Experiment gives GeBi2Te4 (R-3m) a formation enthalpy of -149.8 kJ/mol (298 K, EMF). GeBi2Te4 (I-4m2) was studied in LAK (remark: doubtful: it includes the strain energy of another functional's geometry), where its ΔHf equals 0.1 eV/atom.
Within PET-OMat-S (machine-learned potential), Co3GeSi2Ti3 (P-6) (+2.4% uniaxial strain along [1-100]) is found to have an energy difference ΔE with respect to the unstrained lattice of 4.378 meV/atom and a uniaxial tensile stress (negative in compression) of 4.568 GPa.
copper zinc tin sulfide (I-4) (-2.4% biaxial strain in the (001) plane) was studied in r2SCAN meta-GGA, where its energy difference ΔE with respect to the unstrained lattice equals 6.685 meV/atom and its avg. in-plane stress (+ = tension) equals -2.218 GPa.
Within DFT-LDA, Al4PAs2Sb (R3m) (-0.5% uniaxial strain along [0001]) is found to have a calculated Eg^dir of 0.684 eV.
Within r2SCAN meta-GGA, SrLaFeTiO6 (F-43m) (on the lattice of BaLaFeTiO6) is found to have a mean NN distance of 2.131 angstrom and a mean bond length between the Sr site and its 12 nearest neighbours of 2.802 angstrom.
GeO8Zr3 (I4/mmm) was studied in DFT (PBE), where its ρ_calc equals 6.077 g/cc, its mean NN distance equals 2.158 angstrom, its lattice parameter a equals 5.063 angstrom, its c-axis lattice parameter equals 10.11 angstrom and its mean bond length between the Ge site and its 8 nearest neighbours equals 2.142 angstrom.
In the lab, unstrained WO3 (P21/c) shows a smallest direct gap of 3.5 eV (direct optical gap, photoelectrochemical). Within GW (G0W0 from PBE), cubic tungstic oxide (-3% uniaxial strain along [110]) is found to have a calculated Eg^dir of 2.018 eV.
hexagonal gallium(II) sulfide (+3% biaxial strain in the (0001) plane) was studied in PBE+D3(BJ), where its strain perpendicular to the (0001) plane equals -1.604 %.
Within vdW-DF-cx, ClCsFRb (P4mm) is found to have a calculated Eg^dir of 5.094 eV.
NiPd (P-6m2) (no spin) was studied in DFT (PBE) (remark: doubtful), where its mean density of states in a window of roughly ±0.4 eV centred on EF equals 2.147 states/eV per atom.
Al2NP (R3m) (+1.5% biaxial strain in the (0001) plane) was studied in optB86b-vdW, where its energy difference ΔE with respect to the unstrained lattice equals 4.855 meV/atom and its avg. in-plane stress (+ = tension) equals 3.390 GPa.
HfO6Pb2Ti (P4/mmm) (at 20 GPa) was studied in DFT (PBEsol), where its mean atomic volume equals 12 Å^3/atom.